Simulation summary

RhBiO4 (I41md) / HSE06 / calculated E_gap 0.38 eV
ZnCoB2O5 (C2/c) / r²SCAN+U / V/N 10.2 Å^3/atom